Computed values

At the MS-PBEl level, TaAu$_2$Cu (space group P4mm, tetragonal) (remark: doubtful: it includes the strain energy of another functional's geometry) shows a ΔE$_f$ of -0.05 eV atom⁻¹.